First-principles data

According to SOGGA11, Ta7Pt in I4/mmm has a near-Fermi-level density of states (DOS, window half-width ≈ 0.2 eV) of 0.708 states/eV per atom.
At the PET-OMat-S (machine-learned potential) level, NiZn₂In in P6₃/mmc shows an arithmetic mean of the Voigt and Reuss shear moduli of 32.98 GPa, an E_Hill of 88.15 GPa, a C11 of 149.4 GPa, a C12 of 110.6 GPa, a C13 of 26.96 GPa and a C33 of 185.1 GPa.
At the r²SCAN+SOC level, Mg₅Cd in Amm2 (remark: doubtful) shows a near-Fermi-level density of states (DOS, window half-width ≈ 0.2 eV) of 0.307 states/eV per atom.
At the r2SCAN meta-GGA level, VW₂Si₆ in Immm (at 16 GPa) shows a maximum distance from Si to its first-shell neighbors of 2.621 Å and a change in cell volume of -6.224 %.